AlInO₃ (space group C2/m) / GGA-PBE (remark: doubtful) / directionally averaged hole effective mass (harmonic mean): 0.825 m_0
germanium monoselenide, two-dimensional structure, both in-plane lattice constants changed by +2% / PW91 / IP: 4.99 eV
GaB5N4As2 (space group Amm2), on the lattice of GaB5N4P2 / PBE+D3(BJ) / mean density of states in a window of roughly ±0.4 eV centred on EF: 0.093 states/eV per atom
ordered GeS₀.₅Te₀.₅ (space group Cm), +2.4% [100] uniaxial strain, lateral dimensions fixed / GGA-PBEsol / calculated VBM–CBM gap: 0.44 eV